Simulation summary

| Formula | Symmetry | Case | Functional | Remark | Result |
|---|---|---|---|---|---|
| In2S | R-3m | - | PBEsol | - | E$_{f}$ -0.31 eV atom⁻¹ |
| cubic PbTi$_{3}$ | Pm$\bar{3}$n, No. 223 | - | MACE-MPA-0 (machine-learned potential) | - | volume 18.5 A^3/atom |
| Cu2As2SeS | Pmc21 | 1 + 1 superlattice | AM05 | doubtful: it includes the strain energy of another functional's geometry | E$_{f}$ -0.05 eV atom⁻¹ |
| hexagonal InKO$_{2}$ | P6$_{3}$/mmc, No. 194 | - | SevenNet-0 (machine-learned potential) | - | G$_{VRH}$ 39.40 GPa; E$_{Hill}$ 102.2 GPa; elastic tensor component C$_{11}$ 162.2 GPa; elastic tensor component C$_{12}$ 70.94 GPa; elastic tensor component C$_{13}$ 37.86 GPa; elastic tensor component C$_{33}$ 145.9 GPa |